tin niobium oxide SnNb$_3$O$_6$ (P6$_3$/mcm) | r2SCAN meta-GGA | K$_0$: 124 GPa
barium calcium tin oxide Ba$_7$Ca$_8$SnO$_{16}$ (Pmn2$_1$) | r2SCAN0 | computed energy gap: 4.25 eV
HoNaGe$_2$Te$_4$ (R-3m) | r2SCAN+rVV10 | cell volume per atom: 29.2 Å^3/atom
Ti-Mo-Al compound Ti$_{10}$Mo$_7$Al$_{47}$ (Pmmm), v$_\text{Mo}^{0}$, Mo-rich limit | r2SCAN meta-GGA | formation energy E$_f$: 0.77 eV
nickel molybdenum oxide Ni$_2$Mo$_3$O$_8$ (P6$_3$mc) | r2SCAN+rVV10 | density: 6.35 g/cc | formation energy with respect to competing phases: 10 meV per atom | energy of cohesion: 5.75 eV atom⁻¹
Li4Ca4Si2S5 (R-3m), (0001) surface | r2SCAN meta-GGA | surface formation energy: 0.39 J m-2
Au$_2$ZnSiTe$_4$ (I-4) | HSE06 hybrid DFT | cell volume per atom: 29.3 Å^3/atom
palladium selenide Pd$_{22}$Se$_3$ (C222) | r2SCAN meta-GGA | cell volume per atom: 16.5 Å^3/atom
KSc29Zr6As28Te14 (P-3) | r2SCAN meta-GGA | net magnetic moment μ: 0.00 μB per atom
orthorhombic HfCaO$_3$ (Pnma), (011) surface | r2SCAN meta-GGA | surface formation energy: 1.80 J m-2
thallium bismuth iodide Tl$_3$BiI$_6$ (P2$_1$/c) | a fit to the RPA's screening (on r2SCAN's bands) | range-separation parameter of the model dielectric function: 1.13 Å⁻¹
lutetium gallium oxide LuGaO$_3$ (R3c) | r2SCAN meta-GGA | net magnetic moment μ: 0.00 μB per atom
NaCa2YO4 (I-42m) | r2SCAN meta-GGA | K$_0$: 106 GPa
β-SnF$_2$ (P2$_1$2$_1$2$_1$) | HSE06 hybrid DFT | computed minimum direct energy gap: 4.91 eV
CsZr5N6 (P-3m1) | r2SCAN+rVV10, for its lowest face | work function: 2.28 eV
K$_3$ZrS$_3$O$_{12}$F (R3) | HSE06 hybrid DFT | cell volume per atom: 15.1 Å^3/atom